DFT results

NaLaZr2O6 (Pmm2), at 6 GPa
functional: PBE
remark: doubtful
hole effective mass mh* harmonically averaged over directions: 1.868 m0

LaYIn2O6 (P3m1), at 9 GPa
functional: rSCAN
hole effective mass mh* harmonically averaged over directions: 3.809 m0